First-principles data

| Formula | System | Functional | Shortest adsorbate-to-substrate H–Ir bond distance [Å] |
|---|---|---|---|
| atomic H adsorbed on Ir(111) precovered with 3.9 N per nm² | 1.03 nm² cell | rev-vdW-DF2 | 1.60 |